{"formula": "tetragonal LiTaN2", "sg": "I41/amd", "xc": "r2SCAN meta-GGA", "bulk modulus B [GPa]": 209}
{"formula": "orthorhombic V3CP", "sg": "Cmcm", "xc": "r2SCAN meta-GGA", "modulus of rigidity [GPa]": 126, "Young modulus [GPa]": 321}
{"formula": "CeRh2B2C", "sg": "I4/mmm", "xc": "DFT (PBE)", "largest atomic magnetic moment [μB]": 0.19, "magnetic polarization J [T]": 0.03, "absolute spin polarisation at the Fermi level [%]": 46, "energy advantage of parallel spin alignment over the best alternative arrangement [meV per magnetic atom]": 1}
{"formula": "monoclinic sodium bismuth sulfide (NaBiS2)", "sg": "C2", "xc": "HSE06+D3", "ΔH_f [eV atom⁻¹]": -0.86}
{"formula": "monoclinic Pb4GdTe5", "sg": "C2/m", "xc": "r2SCAN+rVV10", "mass density [g/cc]": 7.95, "E_compound − E_competing phases [meV atom⁻¹]": 82, "cohesive energy per atom [eV atom⁻¹]": 3.59, "Fermi-level density of states [per eV per atom]": 0.61}
{"formula": "Li3MnFe2F12", "sg": "I41md", "case": "transition: Néel", "xc": "r2SCAN+U fit to orders", "Néel temperature in the mean-field approximation from a fit to the energies of magnetic configurations [K]": 159, "Curie-Weiss temperature from energy mapping [K]": -160, "magnon bandwidth from energy mapping [meV]": 20, "spin-wave speed c from a spin model fitted to the energies of magnetic orderings [km s⁻¹]": 5.6}
{"formula": "tetragonal Cs2AgSr2I5", "sg": "P4/mmm", "xc": "HSE06 hybrid DFT", "calculated band-gap energy [eV]": 2.23}
{"formula": "orthorhombic CrAsS", "sg": "Pca21", "xc": "r2SCAN meta-GGA", "largest atomic magnetic moment [μB]": 2.85, "magnetic polarization J [T]": 0.66, "energy advantage of parallel spin alignment over the best alternative arrangement [meV per magnetic atom]": 38}